Calculated properties

Calculations on AsPTe₂S₄ (P1) with PBEsol (remark: doubtful) yield a hole effective mass (harmonic mean over directions) of 0.706 m₀.
Calculations on BaSr₂Mg₃O₆ (C2) (+3% shear strain between [100] and [010]) with PBEsol yield a hole effective mass (harmonic mean over directions) of 2.858 m₀, an energy relative to the unstrained structure of 1.746 meV/atom and a σ_shear of 1.191 GPa.